DFT results

gaseous Mo(CO)4(OH2)⁺ (doublet, cation of: aquatetracarbonylmolybdenum) was studied in ωB97X-D3(BJ), where its stockholder (Hirshfeld) charge on Mo equals 0.48 e, its least positive Hirshfeld partial charge among the CO ligands equals 0.04 e, its most positive Hirshfeld charge on a single CO ligand equals 0.07 e, its Hirshfeld charge on the aqua ligand equals 0.30 e, its Hirshfeld spin population on the Mo atom equals 0.70 and its lowest spin population on any one carbonyl ligand from Hirshfeld analysis equals 0.00.
gaseous MoCl3(OiPr)⁻ (quartet, anion of: trichloro(isopropoxo)molybdenum) was studied in ωB97X-D3(BJ), where its stockholder (Hirshfeld) charge on Mo equals 0.49 e, its min. signed Hirshfeld charge on one Cl atom equals -0.42 e, its maximum Hirshfeld atomic charge q_max(Cl) equals -0.35 e, its isopropoxide ligand charge (Hirshfeld) equals -0.32 e, its Hirshfeld spin population on the Mo atom equals 2.50 and its lowest Hirshfeld spin population on a single Cl atom equals 0.11.
gaseous MoH4 (name: molybdenum tetrahydride) was studied in ωB97X-D3(BJ), where its stockholder (Hirshfeld) charge on Mo equals 0.54 e, its partial charge per H atom (Hirshfeld) equals -0.14 e, its Hirshfeld spin population on the Mo atom equals 1.95 and its Hirshfeld N_α − N_β for each H atom equals 0.01.
gaseous MoCl4(NEt2)⁺ (singlet, cation of: tetrachloro(diethylamido)molybdenum) was studied in ωB97X-D3(BJ) (remark: the ion is at best metastable), where its stockholder (Hirshfeld) charge on Mo equals 0.79 e, its min. signed Hirshfeld charge on one Cl atom equals -0.11 e, its maximum Hirshfeld atomic charge q_max(Cl) equals -0.01 e and its sum of Hirshfeld atomic charges over the diethylamido ligand equals 0.46 e.
gaseous Mo(NtBu)2(NH2)⁻ (singlet, anion of: amidobis(tert-butylimido)molybdenum) was studied in ωB97X-D3(BJ), where its stockholder (Hirshfeld) charge on Mo equals 0.31 e, its Hirshfeld charge on each tert-butylimido ligand equals -0.52 e and its q_Hirshfeld(NH2 ligand) equals -0.27 e.
gaseous MoCl4(OH)⁺ (singlet, cation of: tetrachloro(hydroxo)molybdenum) was studied in ωB97X-D3(BJ), where its stockholder (Hirshfeld) charge on Mo equals 0.86 e, its min. signed Hirshfeld charge on one Cl atom equals -0.04 e, its maximum Hirshfeld atomic charge q_max(Cl) equals 0.07 e and its Hirshfeld charge on the hydroxyl group equals 0.04 e.
gaseous MoF3Cl⁺ (doublet, cation of: chlorotrifluoromolybdenum) was studied in ωB97X-D3(BJ), where its stockholder (Hirshfeld) charge on Mo equals 1.20 e, its min. signed Hirshfeld charge on one F atom equals -0.11 e, its maximum Hirshfeld atomic charge q_max(F) equals -0.10 e, its stockholder (Hirshfeld) charge on Cl equals 0.11 e, its Hirshfeld spin population on the Mo atom equals 0.76 and its lowest Hirshfeld spin population on a single F atom equals 0.03.
Within ωB97X-D3(BJ), gaseous MoBr2⁻ (sextet, anion of: molybdenum dibromide) is found to have a stockholder (Hirshfeld) charge on Mo of 0.00 e, a partial charge per Br atom (Hirshfeld) of -0.50 e, a Hirshfeld spin population on the Mo atom of 4.69 and a Hirshfeld N_α − N_β for each Br atom of 0.15.
gaseous MoO2(NH2)⁺ (singlet, cation of: amidodioxomolybdenum) was studied in ωB97X-D3(BJ), where its stockholder (Hirshfeld) charge on Mo equals 1.30 e, its partial charge per O atom (Hirshfeld) equals -0.22 e and its q_Hirshfeld(NH2 ligand) equals 0.13 e.
gaseous MoOCl(NH2) (name: amidochlorooxomolybdenum) was studied in ωB97X-D3(BJ) (remark: a ground state's spin is unsure), where its stockholder (Hirshfeld) charge on Mo equals 0.73 e, its stockholder (Hirshfeld) charge on O equals -0.34 e, its stockholder (Hirshfeld) charge on Cl equals -0.27 e, its q_Hirshfeld(NH2 ligand) equals -0.12 e, its Hirshfeld spin population on the Mo atom equals 1.82 and its Hirshfeld spin population on the O atom equals -0.03.
Within ωB97X-D3(BJ), gaseous MoO2H2 (name: dihydridodioxomolybdenum) is found to have a stockholder (Hirshfeld) charge on Mo of 0.85 e, a partial charge per O atom (Hirshfeld) of -0.31 e and a partial charge per H atom (Hirshfeld) of -0.11 e.
Within ωB97X-D3(BJ), gaseous Mo(CO)5(PF3) (name: pentacarbonyl(trifluorophosphine)molybdenum) is found to have a stockholder (Hirshfeld) charge on Mo of 0.13 e, a net Hirshfeld charge of each carbonyl (CO) ligand of -0.03 e and a Hirshfeld (stockholder) charge on the trifluorophosphane ligand of 0.00 e.
Within ωB97X-D3(BJ), gaseous MoCpH(CO)2⁻ (doublet, anion of: dicarbonyl(cyclopentadienyl)hydridomolybdenum) is found to have a stockholder (Hirshfeld) charge on Mo of 0.23 e, a Hirshfeld fragment charge of Cp of -0.37 e, a Hirshfeld charge of the lone H atom attached to the central Mo atom of -0.20 e, a least positive Hirshfeld partial charge among the CO ligands of -0.34 e, a most positive Hirshfeld charge on a single CO ligand of -0.33 e and a Hirshfeld spin population on the Mo atom of 0.70.
gaseous MoOCl(OEt) (name: chloro(ethoxo)oxomolybdenum) was studied in ωB97X-D3(BJ), where its stockholder (Hirshfeld) charge on Mo equals 0.75 e, its Hirshfeld charge of the lone O atom attached to the central Mo atom equals -0.34 e, its stockholder (Hirshfeld) charge on Cl equals -0.26 e, its Hirshfeld charge on the ethoxy ligand equals -0.15 e, its Hirshfeld spin population on the Mo atom equals 1.81 and its net Hirshfeld spin population at the lone O ligand of the central Mo equals -0.02.
Within ωB97X-D3(BJ), gaseous MoO(OMe)2 (name: dimethoxooxomolybdenum) (remark: a ground state's spin is unsure) is found to have a stockholder (Hirshfeld) charge on Mo of 0.65 e, a Hirshfeld charge of the lone O atom attached to the central Mo atom of -0.37 e and a Hirshfeld charge per OMe ligand of -0.14 e.
Within ωB97X-D3(BJ), gaseous Mo(CO)(N2) (name: carbonyl(dinitrogen)molybdenum) (remark: a ground state's spin is unsure) is found to have a stockholder (Hirshfeld) charge on Mo of 0.17 e, a net Hirshfeld charge on coordinated CO of -0.18 e, a Hirshfeld charge on the dinitrogen ligand of 0.01 e, a Hirshfeld spin population on the Mo atom of 3.77, a Hirshfeld fragment spin population ρ_spin of the carbonyl ligand of 0.08 and a Hirshfeld spin population on the dinitrogen ligand of 0.15.
gaseous MoF5(OH) (name: pentafluoro(hydroxo)molybdenum) was studied in ωB97X-D3(BJ), where its stockholder (Hirshfeld) charge on Mo equals 1.12 e, its min. signed Hirshfeld charge on one F atom equals -0.23 e, its maximum Hirshfeld atomic charge q_max(F) equals -0.21 e and its Hirshfeld charge on the hydroxyl group equals -0.05 e.
Within ωB97X-D3(BJ), gaseous MoHCl2⁻ (quintet, anion of: dichlorohydridomolybdenum) is found to have a stockholder (Hirshfeld) charge on Mo of 0.15 e, a stockholder (Hirshfeld) charge on H of -0.21 e, a partial charge per Cl atom (Hirshfeld) of -0.47 e, a Hirshfeld spin population on the Mo atom of 3.69, a Hirshfeld spin population on the H atom of 0.03 and a Hirshfeld N_α − N_β for each Cl atom of 0.14.
gaseous Mo(cod)(CO)4⁺ (doublet, cation of: tetracarbonyl(1,5-cyclooctadiene)molybdenum) was studied in ωB97X-D3(BJ), where its stockholder (Hirshfeld) charge on Mo equals 0.37 e, its Hirshfeld charge on the 1,5-cyclooctadiene ligand equals 0.34 e, its least positive Hirshfeld partial charge among the CO ligands equals 0.04 e, its most positive Hirshfeld charge on a single CO ligand equals 0.11 e, its Hirshfeld spin population on the Mo atom equals 0.71 and its Hirshfeld spin population on the 1,5-cyclooctadiene ligand equals 0.05.
gaseous MoHCl3⁻ (quartet, anion of: trichlorohydridomolybdenum) was studied in ωB97X-D3(BJ), where its stockholder (Hirshfeld) charge on Mo equals 0.35 e, its stockholder (Hirshfeld) charge on H equals -0.16 e, its min. signed Hirshfeld charge on one Cl atom equals -0.42 e, its maximum Hirshfeld atomic charge q_max(Cl) equals -0.36 e, its Hirshfeld spin population on the Mo atom equals 2.57 and its Hirshfeld spin population on the H atom equals 0.02.
gaseous MoF4(NH2) (name: amidotetrafluoromolybdenum) was studied in ωB97X-D3(BJ), where its stockholder (Hirshfeld) charge on Mo equals 0.99 e, its min. signed Hirshfeld charge on one F atom equals -0.28 e, its maximum Hirshfeld atomic charge q_max(F) equals -0.22 e, its q_Hirshfeld(NH2 ligand) equals 0.01 e, its Hirshfeld spin population on the Mo atom equals 0.80 and its lowest Hirshfeld spin population on a single F atom equals 0.01.
Within ωB97X-D3(BJ), gaseous MoCl3(OMe)⁺ (doublet, cation of: trichloro(methoxo)molybdenum) is found to have a stockholder (Hirshfeld) charge on Mo of 0.86 e, a min. signed Hirshfeld charge on one Cl atom of -0.01 e, a maximum Hirshfeld atomic charge q_max(Cl) of 0.03 e, a Hirshfeld (stockholder) charge of coordinated methoxide of 0.13 e, a Hirshfeld spin population on the Mo atom of 0.74 and a lowest Hirshfeld spin population on a single Cl atom of 0.03.
gaseous MoH2F3 (name: trifluorodihydridomolybdenum) was studied in ωB97X-D3(BJ), where its stockholder (Hirshfeld) charge on Mo equals 0.84 e, its partial charge per H atom (Hirshfeld) equals -0.05 e, its min. signed Hirshfeld charge on one F atom equals -0.27 e, its maximum Hirshfeld atomic charge q_max(F) equals -0.23 e, its Hirshfeld spin population on the Mo atom equals 0.85 and its Hirshfeld N_α − N_β for each H atom equals 0.00.
gaseous MoCl2Br⁺ (triplet, cation of: bromodichloromolybdenum) was studied in ωB97X-D3(BJ), where its stockholder (Hirshfeld) charge on Mo equals 0.80 e, its partial charge per Cl atom (Hirshfeld) equals 0.06 e, its stockholder (Hirshfeld) charge on Br equals 0.08 e, its Hirshfeld spin population on the Mo atom equals 1.80, its Hirshfeld N_α − N_β for each Cl atom equals 0.02 and its Hirshfeld spin population on the Br atom equals 0.16.